| Formula | Space group | Theory | Result |
|---|---|---|---|
| Na6Sn2S7 | C2/c | HSE06 | calculated Eg 3.21 eV |
| CsRbPb2Sb2 | P3m1 | r2SCAN+rVV10 | mean net atomic charge of Cs from Bader analysis 0.68 e; mean net atomic charge of Rb from Bader analysis 0.73 e; mean net atomic charge of Pb from Bader analysis 0.01 e; mean net atomic charge of Sb from Bader analysis -0.71 e |